DFT results

crystal & symmetry & system & theory & average DOS within approximately ±0.2 eV of the Fermi level [states/eV per atom] \\
\hline
δ-Al$_3$Pd$_2$ & P$\bar{3}$m1, #164 & +2% uniaxial strain along [1-100] & hybrid DFT (HSE06) & 0.201 \\